Computed values

1. bare Mo(110), MoO2Cl2 adsorbed on a full inhibitor layer of butylamine (bound by BuNH2 → C4H10N* + ½ H2; 5.9 per nm²), 1.54 nm² cell, gas at 10 Pa: transition-state theory on optB88-vdW//r2SCAN+rVV10 (remark: not checked against measurements; it binds more strongly between the inhibitors; the adsorbed precursor is ionized, so this holds only at about one per cell; with estimated vibrations) log10 of the equilibrium fractional coverage by the intact molecule, ignoring reactions (400 °C) -7.5
2. amorphous Al2O3 with 7.2 OH per nm², carrying the product of O-H* + MoOCl4 → O-MoOCl3* + HCl, reaction MoOCl3* + H2 → MoHOCl2* + HCl, 1.11 nm² cell, gas at 10 Pa: transition-state theory on r2SCAN+rVV10 (remark: not checked against measurements; one patch of a glass that a learned potential made; the slab has a lower form) Arrhenius activation energy of the reaction from the adsorbed state (250 °C) 1.04 eV, log10 of the prefactor of the reaction from the adsorbed state in s⁻¹ (250 °C) 11.1, log10 of the rate constant of the reaction from the adsorbed state in s⁻¹ (250 °C) 1.1, log10 of the reverse rate constant in s⁻¹ (250 °C) 9.7, Arrhenius activation energy of desorption of the gaseous product (250 °C) 0.34 eV, log10 of the prefactor of desorption of the gaseous product in s⁻¹ (250 °C) 15.4
3. stepped Si(001)-(2×1) with nonrebonded SB steps, H-terminated except at the reaction site, reaction SiH2Cl2(g) → SiHCl2* + H* (dissociative adsorption) at two neighbouring atoms of a step's edge (bare Si and bare Si), surface cell area 4.73 nm²: transition-state theory on RPBE//r2SCAN+rVV10 (remark: r2SCAN+rVV10 missed its lab check on barriers; a spin crossing wasn't calculated) log10 of the rate of crossing the barrier in s⁻¹ (from the gas at 1 Torr, per free site, 400 °C) -3.3, log10 of the rate of crossing the barrier in s⁻¹ (from the gas at 1 Torr, per free site, 600 °C) -2.2, log10 of the rate of crossing the barrier in s⁻¹ (from the gas at 1 Torr, per free site, 800 °C) -1.4, log10 of the rate of crossing the barrier in s⁻¹ (from the gas at 1 Torr, per free site, 1000 °C) -0.9
4. clean Al(111), reaction MoO2Cl2 → MoOCl2* + O* (dissociative adsorption), surface cell area 1.10 nm²: r2SCAN+rVV10 (remark: not checked against measurements; other bonds change too) reaction energy (from the separated reactants to the product) -4.10 eV
5. AlHBr/Al3Sc(111) with mixed Al/Sc termination: rev-vdW-DF2 (remark: this method missed its lab check) formation energy (against Al(s) and HBr(g)) -1.97 eV
6. amorphous Si3N4 with 4.3 NH2 and 4.3 NH per nm², reaction N-H* + MoO2Cl2 → N-MoO2Cl* + HCl at a full inhibitor layer of CF3C2H4SH (bound by CF3C2H4SH + NH2* → C3H4SF3* + NH3; 3.4 per nm²), 1.16 nm² cell: r2SCAN+rVV10 (remark: not checked against measurements; an unconfirmed saddle; its edge-sharing tetrahedra may be unusually reactive; one patch of a glass that a learned potential made; the slab has a lower form) transition-state energy (relative to the separated reactants) 0.87 eV, activation barrier (from the adsorbed state) 1.43 eV
7. low-k organosilicate glass (SiCOH) with a 2:3 CH3:Si ratio (Si27C18O45H54 supercell), one CO2 molecule, at the limiting aperture of a single model cell, centered 1.99 Å from the closest atom of the undeformed glass, with a nearest contact of 2.29 Å from diffusant O to network H: r2SCAN+rVV10 (remark: the glass is a bond-switching model; one of the path's saddles is unconfirmed, so the barrier may be too low; a lower path may be missing) length of the hop over the barrier 3.0 Å, largest net move of an atom of the glass in the hop over the barrier 1.2 Å, barrier of that single hop from its shallower side (at coarser settings) 0.16 eV, barrier of that single hop from its deeper side (at coarser settings) 0.22 eV
8. HF adspecies on the Al termination of CuAl2(001) (theta phase): rev-vdW-DF2 (remark: some starts fell apart, so it may be short-lived) shortest bond from adsorbate F to surface Al 2.19 Å, F-H bond length within the adsorbate 0.99 Å
9. the aqueous cleavage of the Si-O bond of Si(OSiH3)(OH)2-OSiH3 (a cluster model of SiO2) by acid hydrolysis with H3O⁺, 3 further explicit waters, etchant at 1 mol/L, a second alternative to the lowest path found, associative path: LC-ωPBE-D3(BJ)/SMD//B3LYP-D4 (remark: this method missed its lab check; probably too high, as the hydronium must stay beside the bond) Gibbs energy barrier at 25 °C (largest rise from the reactants or any minimum reached first) 98.2 kJ/mol
10. oxygen vacancy (V_O) close to the interface between amorphous HfO2 and amorphous In3GaZn2O8, interface 1, depth 4.4 Å into a-HfO2, first shell of 3 Hf, Fermi energy at the a-In3GaZn2O8 VBM, molecular O2 as reference: HISS (remark: one site in one model; the defect moves or rebonds away from this site; not converged with the cell's size; a lower structure may be missing; not checked against measurements) formation energy (charge +2) -2.80 eV
11. gaseous [BHMe2]2: PBE0-D3(BJ) B-H distance (centre to ligand) 1.327 Å, B-C distance (centre to ligand) 1.582 Å, intrinsic atomic orbital charge on the central B 0.10 e, Bader charge on the central B 1.90 e, distance between the two central atoms 1.806 Å
12. β-Ga2O3, Fe-for-Ga substitution (Fe_Ga), octahedral Ga site, charge +2, 3 unpaired electrons, no free-carrier scattering, 1e20 defects/cm³, averaged over directions: PBEsol (partly with r2SCAN force constants) + T-matrix and Boltzmann transport (remark: the same calculation in r2SCAN missed its lab check on dopants that give free carriers; the defect's scattering is probably a little low; leaves out scattering by the defect's spin or reorientation; the change in the bonds probably reaches beyond the atoms calculated; sensitive to a small gap between the defect's levels) lattice thermal conductivity at 300 K (free paths limited by boundaries to 20 nm) 5.19 W/(m K), lattice thermal conductivity at 300 K (free paths limited by boundaries to 100 nm) 8.19 W/(m K), lattice thermal conductivity at 300 K (free paths limited by boundaries to 1000 nm) 12.3 W/(m K)
13. reaction Hf(N(CH3)2)(NH)* → Hf(N(CH3)2)* + NH* on Hf/N-terminated HfN(100): RPBE//rev-vdW-DF2 (remark: this method puts whole depositions too far uphill; the program warned about an electronic state) reaction energy (each species adsorbed separately) 2.10 eV
14. gas-phase DEA reaction SnH3Br + e⁻ → SnH3⁻ + Br: r2SCAN-D4//ωB97X-D3(BJ) (remark: not checked against measurements) thermochemical threshold energy at 0 K 1.54 eV
15. gaseous AlCl3(PH3)⁺, doublet, in loosely held pieces, cation of: trichloro(phosphine)aluminium: ωB97X-D3(BJ) (remark: DFT may falsely share the charge between the ion's pieces) zero-point energy 0.859 eV, lowest harmonic wavenumber 35 cm-1, highest harmonic wavenumber 2590 cm-1
16. non-crystalline HfO2 with 6.7 surface OH groups per square nanometer, reaction O-H* + Hf(OtBu)4 → O-Hf(OtBu)3* + tBuOH (Hf(OtBu)4 = tetrakis(tert-butoxo)hafnium) at a full inhibitor layer of bis(dimethylamino)dimethylsilane (bound by SiMe2(NMe2)2 + H* → SiC4H12N* + C2H7N; 1.7 per nm²), surface cell area 1.19 nm², p = 10 Pa: transition-state theory on ωB97M-V//r2SCAN+rVV10 (remark: not checked against measurements; a higher saddle may lie on the way; a surface atom is drawn up, over an unknown barrier; an unconfirmed saddle; crowded by its periodic images; one patch of a glass that a learned potential made; with estimated vibrations) Arrhenius activation energy of the reaction from the adsorbed state (250 °C) 1.78 eV, log10 of the rate constant of the reaction from the adsorbed state in s⁻¹ (250 °C) -4.4
17. clean TiN(100), reaction Mo(MeCp)(CO)2(NO) → O* + C8H7MoNO2* (Mo(MeCp)(CO)2(NO) = dicarbonyl(methylcyclopentadienyl)(nitrosyl)molybdenum) at a full inhibitor layer of acetylacetone (enol) (bound by Hacac → C5H7O2* + ½ H2; 3.4 per nm²), less one molecule per cell,, surface cell area 1.78 nm², p = 10 Pa: transition-state theory on rev-vdW-DF2//r2SCAN+rVV10 (remark: not checked against measurements; from a constrained structure, not a true saddle; the rate leaves out the wait in a deeper state, so may be far too fast; the top may be a constrained point on the way into the layer; with estimated vibrations) log10 of the net rate per site in s⁻¹, ignoring competing reactions (150 °C) -7.0, log10 of the net rate per site in s⁻¹, ignoring competing reactions (250 °C) -6.2, log10 of the net rate per site in s⁻¹, ignoring competing reactions (350 °C) -5.7
18. otherwise H-covered Si(001)-2×1, reaction Ge2H6(g) → Ge2H5* + H* (dissociative adsorption; Ge2H5 goes to the Ge atom and H to the Si atom) at the two atoms of one dimer (bare Si and bare Ge), 2.36 nm² cell: transition-state theory on r2SCAN+rVV10 (remark: this method missed its lab check on barriers) log10 of the rate constant of crossing the barrier in s⁻¹ (from the adsorbed state, 800 °C) 11.1, log10 of the rate constant of crossing the barrier in s⁻¹ (from the adsorbed state, 1000 °C) 11.3
19. indium gallium zinc oxide (InGaZnO4) [P2/m, No. 10], Ag-for-Ga substitution (Ag_Ga), cation-ordered cell, M = 0 μB at charge 0, M = 1 μB at charge -1: HISS (remark: such values missed their lab check) emission width at 0 K (electron capture at charge 0) 0.58 eV, emission width at 0 K (hole capture at charge -1) 0.50 eV
20. scission of surface-bound SiI2CH3 into surface-bound CH3 and SiI2 on Cu(111): r2SCAN+rVV10//rev-vdW-DF2 (remark: the same calculation in rev-vdW-DF2 missed its lab check; the barrier may be too low, as DFT didn't follow the whole path) activation barrier from the adsorbed reactant 1.45 eV
21. P_Ir in the outermost atomic layer of Ir(100), relaxed P position: off-site: BEEF-vdW on rescaled rev-vdW-DF2 geometries (remark: the same calculation in rev-vdW-DF2 missed its lab check on pure metals; the real surface reconstructs, unlike this one) substitution energy (P taken from gaseous PH3 minus 3/2 H2, Ir returned to solid Ir) -1.84 eV, segregation energy (from the like site 3.8 Å deep, negative if this site is favored) -3.06 eV
22. titanium aluminum carbide (Ti2AlC) [P6_3/mmc, No. 194], Co diffusing by the vacancy mechanism, substitutional on the Al site, paired with V_Al: optB86b-vdW on r2SCAN geometries (remark: not checked against measurements) solute-vacancy binding energy (positive if they attract) 0.28 eV
23. polar orthorhombic (space group No. 29) HfO2 co-substituted with La (6.25% of cation sites) and Gd (6.25% of cation sites) plus compensating O-site vacancies (3.12% of O sites), σ = 0, Hf28La2Gd2O62 SQS (one configuration), monodomain, direction 1 = longest axis, direction 3 = +P defined from the fluorite structure: hybrid DFT (HSE06) (remark: not checked against measurements; the polar phase is strongly distorted) elastic constant C44 69 GPa, elastic constant C55 63 GPa, elastic constant C66 88 GPa
24. Pca2_1 Hf0.5Zr0.5O2 (100) slab in vacuum (8 cation layers), spontaneous polarization along c, Hf/Zr/Hf/Zr plane sequence, bare slab: r2SCAN+rVV10 (remark: not checked against measurements) mean bond length in cation layer 1 (counted from the polarization's positive face) 2.053 Å, mean bond length in cation layer 2 (counted from the polarization's positive face) 2.116 Å, mean bond length in cation layer 3 (counted from the polarization's positive face) 2.131 Å, mean bond length in cation layer 4 (counted from the polarization's positive face) 2.135 Å, mean bond length in cation layer 5 (counted from the polarization's positive face) 2.135 Å, mean bond length in cation layer 6 (counted from the polarization's positive face) 2.132 Å